Vanadium on the In site in hexagonal indium nitride (charge state +2) was studied in r2SCAN meta-GGA, where its on-site force constant of V (softest direction) equals 28.8 eV/Å², its on-site force constant of V (intermediate direction) equals 29.3 eV/Å² and its on-site force constant of V (stiffest direction) equals 29.3 eV/Å². a free-standing (001) film of 6 cation layers cut from polar orthorhombic (Pca21) ZrO2 (polar axis c, 1×2 cell, with 2 × (OH⁻ added on the positive face and H⁺ added on the negative face), doped with 1 Ce for Zr per 53 Å² cell, dopants in the outermost cation layer at the polarization's negative face) was studied in r²SCAN on r²SCAN+rVV10 geometries (remark: not checked against measurements; sensitive to the arrangement of H), where its change on doping in the vacuum-level step (polarization's positive face minus polarization's negative face) equals -0.57 eV. The recoil ejection of MoN from the surface of initially bare Mo(100), then modified (added N: 1.3 per nm²) (kick along the outward normal to the group MoN as a whole with ligands that it shared with its neighbours, which has 9 Mo-Mo and 4 N-Mo bonds to the surface and whose Mo lies 0.60 Å below the highest atom, 0.79 nm² cell at 0 K) was studied in r2SCAN meta-GGA, where its mean length of its Mo-Mo bonds to the surface (before the kick) equals 2.88 Å, its mean length of its N-Mo bonds to the surface (before the kick) equals 2.15 Å, its Mo-N bond length within the group (before the kick) equals 2.15 Å, its total Bader charge of the group (before the kick) equals -1.08 e, its Bader charge of the kicked Mo (before the kick) equals 0.21 e and its mean Bader charge of the Mo bonded to it (before the kick) equals 0.08 e. Within r2SCAN meta-GGA, mode I cleavage on (111) in titanium disilicide (space group Fddd, no. 70) (C54, lattice parameters b < a < c, cleaved between adjacent Si planes spaced 0.93 Å apart) (remark: r2SCAN probably overstates the clean faces' magnetism) is found to have a traction (at a rigid opening of 1.4 Å) of 16.6 GPa, a traction (at a rigid opening of 1.9 Å) of 8.37 GPa, a traction (at a rigid opening of 2.6 Å) of 2.89 GPa and a traction (at a rigid opening of 3.6 Å) of 0.77 GPa.